DFT results

Calculations on the reaction Na-O + H2 → Na-H + H-O of one molecule with one Na-O bond in amorphous Na2Si2O5 (at one 2.24 Å bond picked as typical, with the attacked Na bonded to 5 O, and the leaving O to 1 Si and 3 Na at angles of 86°, 116° and 120° to the bond, in the product) with r2SCAN+rVV10 (remark: a learned potential made the glass; other bonds change too; the attacked bond doesn't fully break) yield a d(Na–O) between the attacked and leaving atoms of 2.36 Å, a d(Na–H) between the attacked atom and the attacking atom from the molecule of 2.09 Å, a r(attacking H···transferred H) of 3.83 Å and a distance d(O–H) between the leaving and transferred atoms of 1.04 Å.